Calculated properties

harmonic transition-state theory on RPBE//rev-vdW-DF2 predicts that the reaction CH* → C* + H* on Si-terminated TiSi(210) (axes b < c < a) (remark: the surface itself rearranges) has a log10 k_b (s⁻¹ per site, unit coverages) at 300 °C of 8.4.
DFT-HSE06 gives substitutional copper on the titanium site (Cu_{Ti}) in rutile O2Ti (charge 0, spin 3/2, about C1 symmetry, nucleus: Ti with 6 O at 1.81 to 2.14 Å, 3.06 Å from the atom with the most spin) (remark: a lower, rearranged state exists) an atomic spin population (Voronoi partitioning) of -0.018 electrons, a s-projected spin magnetization within the atom's PAW sphere of -0.001 electrons, a p-orbital spin population in the atom's PAW sphere of -0.002 electrons and a d-orbital spin population in the atom's PAW sphere of -0.017 electrons.
RPBE at r2SCAN's lattice predicts that a pair made of oxygen at an interstitial site and a carbon self-interstitial (O_{i}–C_{i}) in 4H-CSi (No. 186) (4H polytype, charge 0, C1 symmetry, local vibrational mode: the 2nd highest of 6) has a harmonic vibrational frequency of 1060 cm^-1.
harmonic transition-state theory on rev-vdW-DF2 predicts that decomposition of surface-bound cyclo[CH(SiH2)CHCHCHCH] to surface cyclopentadienyl and surface SiH2 on CoSi(100) terminated by both Co and Si (remark: this method missed its lab check on barriers) has a log10(k_1/s⁻¹), forward step, T = 200 °C of 5.2, a log10(k_1/s⁻¹), forward step, T = 300 °C of 6.7, a log10(k_1/s⁻¹), forward step, T = 400 °C of 7.8 and a log10 k_b (s⁻¹ per site, unit coverages) at 300 °C of 9.2.
r2SCAN+rVV10 predicts that the reaction [C2H5S]* + MoCl5 → Cl* + [C2H5S]MoCl4 at a full inhibitor layer of ethanethiol (bound by EtSH → C2H5S* + ½ H2; 6.1 per nm²) on clean tungsten (110) surface (1.48 nm² supercell) (remark: not checked against measurements) has a transition-state energy relative to the separated reactants of -0.19 eV, a reaction energy from the separated reactants to the adsorbed products of -0.40 eV and a ΔE_r for non-interacting reactants going to non-interacting products of 1.08 eV.
DFT-HSE06 gives a regular O atom near the interface of amorphous Al2O3 on amorphous InGaZn4O7 (2.1 Å into the amorphous Al2O3 from interface 2, total charge +1, reaction: O-H → H on another O, sought towards the channel's middle) (remark: one path at one site in one model; not checked against measurements) a forward activation energy of 0.17 eV.
BEEF-vdW + harmonic transition-state theory on rescaled rev-vdW-DF2 geometries and vibrations predicts that inward diffusion of B at the Mo(110) surface (1.8 B atoms/nm², from its most stable site up to 2.15 Å deep to that 2.15 to 4.3 Å deep) (remark: not checked against measurements) has a decimal logarithm of the rate constant k in reciprocal seconds at 200 °C of -4.6, a decimal logarithm of the rate constant k in reciprocal seconds at 300 °C of -1.5 and a decimal logarithm of the rate constant k in reciprocal seconds at 400 °C of 0.8.
ωB97M-V/SMD//B3LYP-D4 with no outer waters gives the aqueous [Cu(C7H5O2)(H2O)2] complex (T-shaped, singlet, ligand bound by 1 carboxyl O; ligand, in any protonation state: benzoate) an IAO net charge q(Cu) of 0.73 e, an intrinsic atomic orbital charge on the benzoate ligand of -0.77 e, an IAO group charge averaged over the water ligands of 0.02 e and a most positive H atomic charge (IAO) of 0.442 e.
PBE0-D3(BJ)//ωB97X-D3(BJ) gives the gas-phase ion-pair formation e⁻ + SiBr(OMe)3 → Si(OMe)3⁺ + Br⁻ + e⁻ (remark: not checked against measurements) a thermochemical threshold at 0 K of 7.25 eV.
r2SCAN+rVV10 gives SiH4 adsorbate on a bare α-Al2O3(0001) slab (0.73 intact molecules per nm²) (remark: at best metastable, as a reacted form is lower in r2SCAN+rVV10) a Bader charge on the adsorbate (net, positive for electron loss) of 0.00 e and an adsorption-induced vacuum level shift of -0.25 eV.
LAK ΔSCF on r2SCAN geometries predicts that an In atom (neighbours O at 2.07, 2.16, 2.20, 2.27, 2.27 and 2.31 Å; nearest metal Ga at 2.99 Å) in amorphous InGaZnO4 of low density (4.75 g/cm³) (defect-free, quenched sample 5) (remark: not checked against measurements; a learned potential made the glass) has an In 3d core-level shift (CLS) from the mean In binding energy in the pristine film of -0.13 eV.
LAK on r2SCAN geometries predicts that a Zn atom (bonded to 4 O; 3.40 Å from the defect) at interstitial H (charge -1; as a hydroxyl; nearest metals Zn at 2.4 Å, Zn at 2.4 Å, In at 2.5 Å, In at 2.6 Å and Zn at 3.4 Å) in amorphous oxide of In and Zn in the atomic ratio 1:3 (remark: such values missed their lab check; a learned potential made the glass; it may ionize in a larger cell; metals trap two of the electrons, and in HSE06 such forms are almost never as stable as charge +1) has a ⁶⁷Zn quadrupolar coupling constant C_Q of -23.5 MHz.
rev-vdW-DF2 gives the surface reaction SiHF2_ads → SiHF_ads + F_ads on NiSi(111), Ni/Si termination (remark: the saddle has no imaginary mode on a rigid slab) a length of the breaking F-Si bond in the transition state of 1.97 Å, a net Bader charge on the adsorbate in the activated complex of -0.43 e and a ZPE(TS) − ZPE(reactant state) of -0.04 eV.
DFT-PBEsol predicts that randomly located molybdenum vacancy defects (V_Mo) in cubic AlMo3 (No. 223) (concentration 4% on the molybdenum sublattice, 3.1 per 100 sites overall) has a Fermi-level DOS per atom of 0.45 states/(eV atom).
r2SCAN+rVV10 predicts that an O atom (in C8H8O2Ru; bonded to C) of the adsorbed product of the step Ru(chd)(CO)3 → Ru(chd)(CO)2* + CO (chd = 1,3-cyclohexadiene) on hydroxylated monoclinic HfO2(-111), with 2.3 terminal OH and 2.3 bridging OH per nm² (coverage 0.76 per nm²) (remark: the product may have lower forms) has a length of the O–C bond of 1.15 Å and a height relative to the topmost heavy atom of the surface before adsorption of 3.3 Å.
DFT-HSE06 gives gadolinium on a lattice site (Gd_{Si}) in diamond cubic Si (defect charge +1, Gd relaxes away from the ideal site) (remark: from a small supercell, whose images affect the defect strongly) a minimum principal value of the onsite force-constant tensor Φ_ii of the gadolinium atom of 4.4 eV/Å², a Gd self-force constant in the principal direction of intermediate stiffness of 7.8 eV/Å² and an on-site force constant of Gd along the stiffest direction of 14.4 eV/Å².
HSE06 (relaxed in HSE06) predicts that hydrogen interstitial (H_i) in amorphous In-Zn oxide with In:Zn = 1:5 (sample #6 (150 atoms), Fermi level at the CBM, relative to ½H2) (remark: a learned potential made the glass; not checked against measurements) has an E_f at the most stable site (q = +1) of -1.01 eV and a lowest formation energy over sites at charge -1, considering only hydride configurations at -1 of 0.54 eV.
HSE06 on r2SCAN geometries predicts that an O atom (bonded to 2 In, 1 Ga and 1 Zn; 3.17 Å from the defect) at interstitial H (charge +1; as a hydroxyl; nearest metals Ga at 2.6 Å, Zn at 2.6 Å, Ga at 2.6 Å, Ga at 2.9 Å and Ga at 3.3 Å) in amorphous In-Ga-Zn oxide (In:Ga:Zn = 2:3:1) (remark: such values missed their lab check; a learned potential made the glass) has an electric quadrupole coupling constant C_Q of the O-17 nucleus of -3.24 MHz.
rev-vdW-DF2 gives an ordered monolayer of the phosphonic acid C11H25O3P (R-PO(OH)2 → RPO3H* + H*, R = undecyl, H* on a surface anion) on bare (001) surface of the monoclinic polymorph of WO3 (2-molecule cell, 3.69 molecules/nm²) (remark: this kind of calculation missed its lab check; such changes were mostly too negative; protons moved, so the layer isn't quite the equation's product) a ΔΦ (vacuum level shift, no band bending) of -1.76 eV.
transition-state theory on optB88-vdW//r2SCAN+rVV10 predicts that the reaction O-H* + Si2H6 → O-SiH3* + SiH4 on amorphous SiO2 film surface with an areal OH density of 4.1/nm² (1.45 nm² surface unit cell, gas-phase pressure of 10 Pa) (remark: r2SCAN+rVV10 missed its lab check on sticking probabilities; a higher saddle may lie on the way; an unconfirmed saddle; one patch of a glass that a learned potential made; the slab has a lower form; with estimated vibrations) has a log10 of the rate constant from the adsorbed state in s⁻¹ at 250 °C of -6.3.
CCSD(T)//ωB97X-D3(BJ) predicts that the electron-attachment-induced fragmentation of vapor-phase AlH(SH) into Al(SH)⁻ and neutral H (remark: not checked against measurements) has a thermochemical threshold at 0 K of 1.44 eV.
a collision-limit estimate on PBE0-D3(BJ) predicts that the gas-phase reaction Ge(NEt2)4 → Ge(NEt2)3 + NEt2 (remark: not checked against measurements) has a log10 of an upper bound on the high-pressure rate constant in s⁻¹ at 200 °C of -9.5, a log10 of an upper bound on the high-pressure rate constant in s⁻¹ at 300 °C of -4.1 and a log10 of an upper bound on the high-pressure rate constant in s⁻¹ at 400 °C of -0.3.
ωB97M-V//ωB97X-D3(BJ) gives the gas-phase fragmentation of precursor ion NiO(OH)⁺ to product ion NiO⁺ and neutral OH (remark: not checked against measurements; a ground state's spin is unsure) a fragmentation energy at 0 K of 1.91 eV.
B3LYP-D4/C-PCM predicts that the third intermediate in the aqueous cleavage of the Si-O bond of Si(OH)3-OSiH3 (a cluster model of SiO2) by H2F3⁻ (3 further explicit waters, etchant at 1 mol/L, associative path; at this point: adduct) has a silicon–oxygen separation along the bond to the leaving group of 1.908 Å, a new Si–F bond length of 1.697 Å and a ∠(new ligand–central atom–leaving group) of 177 degrees.